Computed values

- H2_ad → 2 H_ad on Mo(321) with a preadsorbed Br layer of 7.2 atoms nm⁻², 1.11 nm² surface supercell: harmonic transition-state theory on r2SCAN+rVV10//rev-vdW-DF2 (remark: the same calculation in rev-vdW-DF2 missed its lab check on clean surfaces' barriers) 200 °C forward rate constant, log10(k/s⁻¹) 12.9, 300 °C forward rate constant, log10(k/s⁻¹) 12.9, 400 °C forward rate constant, log10(k/s⁻¹) 12.9, log10 of the reverse reaction rate per site in s⁻¹ at unit coverages and 300 °C 1.4, decadic logarithm of the reactive sticking coefficient at 300 °C in the absence of blocking by the layer -0.1
- Al(CH3)2Cl(ads) → Al(CH3)2(ads) + Cl(ads) on Al-terminated RuAl(100), PF3-precovered at 1.9 nm⁻², 1.07 nm² surface supercell: harmonic transition-state theory on RPBE//rev-vdW-DF2 (remark: an adsorbed state may be short-lived; may be too fast, as any rise to the separated fragments isn't counted) 200 °C forward rate constant, log10(k/s⁻¹) 8.8, 300 °C forward rate constant, log10(k/s⁻¹) 9.5, 400 °C forward rate constant, log10(k/s⁻¹) 10.1
- reaction Ru(C2H5)Cp(CO)2* → Ru(C2H5)Cp(CO)* + CO* on Ru(10-15) precovered with 8.9 CO per nm², 1.69 nm² surface supercell: harmonic transition-state theory on rev-vdW-DF2 (remark: this method missed its lab check on clean surfaces' barriers; may be too fast, as any rise to the separated fragments isn't counted) 200 °C forward rate constant, log10(k/s⁻¹) 4.7, 300 °C forward rate constant, log10(k/s⁻¹) 6.1, 400 °C forward rate constant, log10(k/s⁻¹) 7.2
- reaction Hf(cyclo[CCHCHCHCH])(N(CH3)2)3* → Hf(N(CH3)2)3* + cyclo[CCHCHCHCH]* on Hf/N-terminated HfN(100): harmonic transition-state theory on optB88-vdW//rev-vdW-DF2 (remark: the same calculation in rev-vdW-DF2 missed its lab check on barriers; an adsorbate's ring lies on the surface, and has nearly left its metal; no saddle was found on the path) 200 °C forward rate constant, log10(k/s⁻¹) 7.0, 300 °C forward rate constant, log10(k/s⁻¹) 8.2, 400 °C forward rate constant, log10(k/s⁻¹) 9.1
- reaction Ni(CH2CHCH2)(Cp)* + H* → Ni(Cp)* + CH3CHCH2* on Ni-terminated δ-Ni2Si(100) (axes b < a < c): harmonic transition-state theory on RPBE//rev-vdW-DF2 (remark: an adsorbate's ring lies on the surface, and has nearly left its metal; only an estimate, as no saddle converged) log10 k_fwd (s⁻¹ per site, unit coverages) at 200 °C 5.5, log10 k_fwd (s⁻¹ per site, unit coverages) at 300 °C 6.9, log10 k_fwd (s⁻¹ per site, unit coverages) at 400 °C 7.9
- (CH3)2NNH2(a) → N(CH3)2(a) + NH2(a) on Rh(111) precovered with 9.9 × 10¹⁴ CO/cm², 1.01 nm² surface supercell: harmonic transition-state theory on r2SCAN+rVV10//rev-vdW-DF2 (remark: the same calculation in rev-vdW-DF2 missed its lab check on clean surfaces' barriers; the surface itself rearranges; the energy of spin polarization is rev-vdW-DF2's; the layer rearranges into a higher form than its reference, and a lower one may exist; the saddle is mainly another motion than the bond's breaking; the slab's lower magnetic state isn't used; may be too fast, as any rise to the separated fragments isn't counted) 200 °C forward rate constant, log10(k/s⁻¹) -4.5, 300 °C forward rate constant, log10(k/s⁻¹) -1.2, 400 °C forward rate constant, log10(k/s⁻¹) 1.1
- reaction Al(CH3CH(CH2)CH3)2(Cp)* → Al(CH3CH(CH2)CH3)(Cp)* + CH3CH(CH2)CH3* on Al-terminated NiAl(100): harmonic transition-state theory on RPBE//rev-vdW-DF2 (remark: a bond is so stretched that an adsorbate may be little more than its pieces; an adsorbate's ring lies on the surface, and has nearly left its metal) 200 °C forward rate constant, log10(k/s⁻¹) 2.7, 300 °C forward rate constant, log10(k/s⁻¹) 4.4, 400 °C forward rate constant, log10(k/s⁻¹) 5.5
- the reaction Al(C2H5)Cl* → AlCl* + C2H5* on Al/Cu-terminated θ-CuAl2(101): harmonic transition-state theory on optB88-vdW//rev-vdW-DF2 (remark: the same calculation in rev-vdW-DF2 missed its lab check on barriers) 200 °C forward rate constant, log10(k/s⁻¹) 4.0, 300 °C forward rate constant, log10(k/s⁻¹) 5.5, 400 °C forward rate constant, log10(k/s⁻¹) 6.5, log10 of the reverse reaction rate per site in s⁻¹ at unit coverages and 300 °C 6.6
- reaction Ni(acac)2* → Ni(CH3C(O)CHC(CH2)O)(acac)* + H* on Ni/Si-terminated NiSi(111) precovered with 3.9 CH3 per nm², 1.54 nm² cell, acac: acetylacetonate: harmonic transition-state theory on optB88-vdW//rev-vdW-DF2 (remark: the same calculation in rev-vdW-DF2 missed its lab check on clean surfaces' barriers; may be too fast, as any rise to the separated fragments isn't counted) 200 °C forward rate constant, log10(k/s⁻¹) 2.0, 300 °C forward rate constant, log10(k/s⁻¹) 3.8, 400 °C forward rate constant, log10(k/s⁻¹) 5.2
- dissociation of adsorbed CHC(CF3)(O)O into adsorbed CHC(CF3)O and O on Ir(100): harmonic transition-state theory on RPBE//rev-vdW-DF2 (remark: the barrier may be too low, as DFT didn't follow the whole path) 200 °C forward rate constant, log10(k/s⁻¹) 12.2, 300 °C forward rate constant, log10(k/s⁻¹) 12.4, 400 °C forward rate constant, log10(k/s⁻¹) 12.5, log10 of the reverse reaction rate per site in s⁻¹ at unit coverages and 300 °C 6.9
- the reaction SiHCl* → SiH* + Cl* on Si/Ti-terminated Ti5Si3(0001): harmonic transition-state theory on r2SCAN+rVV10//rev-vdW-DF2 (remark: the same calculation in rev-vdW-DF2 missed its lab check on barriers; run without spin, with rev-vdW-DF2's change with spin added; the program warned about an electronic state; no saddle, and the path may rise further) 200 °C forward rate constant, log10(k/s⁻¹) 11.0, 300 °C forward rate constant, log10(k/s⁻¹) 11.3, 400 °C forward rate constant, log10(k/s⁻¹) 11.6, log10 of the reverse reaction rate per site in s⁻¹ at unit coverages and 300 °C 1.3
- dissociation of adsorbed CH3CH(CH3)O into adsorbed CH3CH(CH2)O and H on Si/Ti-terminated C54 TiSi2(131) (a < b < c setting): harmonic transition-state theory on optB88-vdW//rev-vdW-DF2 (remark: the same calculation in rev-vdW-DF2 missed its lab check on barriers) 200 °C forward rate constant, log10(k/s⁻¹) -0.8, 300 °C forward rate constant, log10(k/s⁻¹) 1.4, 400 °C forward rate constant, log10(k/s⁻¹) 2.9, log10 of the reverse reaction rate per site in s⁻¹ at unit coverages and 300 °C 3.8
- reaction IrCl3* + Si* → IrCl2* + SiCl* on Si-terminated IrSi(011) (axes b < a < c) precovered with 7.6 Si per nm², 1.57 nm² surface supercell: harmonic transition-state theory on RPBE//rev-vdW-DF2 (remark: an adsorbed state may be short-lived; it may split as it lands; the surface itself rearranges; may be too fast, as any rise to the separated fragments isn't counted) log10 k_fwd (s⁻¹ per site, unit coverages) at 200 °C 5.6, log10 k_fwd (s⁻¹ per site, unit coverages) at 300 °C 6.9, log10 k_fwd (s⁻¹ per site, unit coverages) at 400 °C 7.8
- WO2Cl2* dissociation into WO2Cl* and Cl* on the Si-terminated (112) surface of tetragonal WSi2 with 5.6 preadsorbed I atoms per nm², 1.24 nm² surface supercell: harmonic transition-state theory on r2SCAN+rVV10//rev-vdW-DF2 (remark: the same calculation in rev-vdW-DF2 missed its lab check on clean surfaces' barriers; the surface itself rearranges; the layer rearranges into a lower form than its reference; an adsorbed state may be short-lived; the saddle has no imaginary mode on a rigid slab; counts from the reactant's rearranged layer; the top may be too high, as its layer is in a higher form than the reactant's; may include a further rebuilding of the surface; may be too fast, as any rise to the separated fragments isn't counted) 200 °C forward rate constant, log10(k/s⁻¹) 6.8, 300 °C forward rate constant, log10(k/s⁻¹) 7.8, 400 °C forward rate constant, log10(k/s⁻¹) 8.5
- the reaction Al(iPr-amd)(CH3)* → Al(CH3)* + iPr-amd* on Co(0001), iPr-amd: N,N'-diisopropylacetamidinate: harmonic transition-state theory on r2SCAN+rVV10//rev-vdW-DF2 (remark: the same calculation in rev-vdW-DF2 missed its lab check on barriers) 200 °C forward rate constant, log10(k/s⁻¹) 5.8, 300 °C forward rate constant, log10(k/s⁻¹) 6.9, 400 °C forward rate constant, log10(k/s⁻¹) 7.7, log10 of the reverse reaction rate per site in s⁻¹ at unit coverages and 300 °C 6.8
- SiHCl3* → SiHCl2* + Cl* step on Mo3Si(110) with Si termination and 8.9 Cl per nm² preadsorbed, 1.35 nm² surface supercell: harmonic transition-state theory on RPBE//rev-vdW-DF2 (remark: the saddle has no imaginary mode on a rigid slab; the surface itself rearranges; the layer rearranges into a higher form than its reference, and a lower one may exist; DFT didn't follow the whole path; the saddle is mainly another motion than the bond's breaking; the reactant is unbound in this method, so this means little) 200 °C forward rate constant, log10(k/s⁻¹) -41.1, 300 °C forward rate constant, log10(k/s⁻¹) -32.1, 400 °C forward rate constant, log10(k/s⁻¹) -25.8